Simulation summary

| formula | space group | system | theory | lattice constant a [Å] | lattice constant c [Å] | density [g/cm³] | mean distance to the nearest neighbour [Å] | shortest distance from Se to its first shell of neighbours [Å] | longest distance from Se to its first shell of neighbours [Å] |
|---|---|---|---|---|---|---|---|---|---|
| Zn7S4Se3 | #160 | +0.75% (0001) biaxial strain | GGA-PBEsol | 3.899 | 66.30 | 4.696 | 2.356 | 2.413 | 2.448 |